{"formula": "9R-zinc sulfide", "xc": "r²SCAN", "lowest Γ-point phonon frequency excluding acoustic modes (imaginary reported as negative) [cm^-1]": 65.98, "mean clamped-ion dielectric constant": 5.400, "zero-frequency electronic refractive index (directional average)": 2.324, "birefringence Δn (ne − no)": 0.015, "expt.": "ZnS (phase not stated): electronic permittivity 5.1 (square of refractive index), refractive index 2.4 (approximate); ZnS (wurtzite, P63mc): size of the birefringence 0.004 (single crystal, at 1400 nm)"}
{"formula": "IrPdCuGa", "sg": "#216", "case": "at 5 GPa", "xc": "GGA-PBEsol", "lowest Γ-point phonon frequency excluding acoustic modes (imaginary reported as negative) [cm^-1]": 156.5}
{"formula": "MgZnSe2", "sg": "I-42d", "xc": "PET-OMAD-S (machine-learned potential)", "lowest Γ-point phonon frequency excluding acoustic modes (imaginary reported as negative) [cm^-1]": 67.33}
{"formula": "Pt5Au", "sg": "#123", "case": "+2.4% biaxial strain in the (001) plane", "xc": "SevenNet-0 (machine-learned potential)", "lowest Γ-point phonon frequency excluding acoustic modes (imaginary reported as negative) [cm^-1]": 42.66}
{"formula": "NaGaSnO4", "sg": "#82", "xc": "LDA", "remark": "doubtful: it relaxed to a cell whose proportions differ from the given one's by over 8%", "lowest Γ-point phonon frequency excluding acoustic modes (imaginary reported as negative) [cm^-1]": 153.5}
{"formula": "In4AuCu", "sg": "#97", "xc": "r²SCAN", "lowest Γ-point phonon frequency excluding acoustic modes (imaginary reported as negative) [cm^-1]": 53.23}
{"formula": "SrRu2GeAs", "sg": "#107", "case": "+1% biaxial strain in the (001) plane", "xc": "PET-OMat-S (machine-learned potential)", "lowest Γ-point phonon frequency excluding acoustic modes (imaginary reported as negative) [cm^-1]": 104.3}
{"formula": "ScZnAlO4", "sg": "R3m", "case": "-3.6% uniaxial strain along [0001]", "xc": "GGA-PBEsol", "lowest Γ-point phonon frequency excluding acoustic modes (imaginary reported as negative) [cm^-1]": 109.9, "directionally averaged lattice thermal conductivity κL at 300 K [W/m·K]": 13.13, "lattice thermal conductivity κ⊥ (normal to c) at 300 K [W/m·K]": 15.86, "c-axis κ_lat at 300 K [W/m·K]": 7.675, "average lattice thermal conductivity of the isotopically pure crystal at 300 K [W/m·K]": 13.33}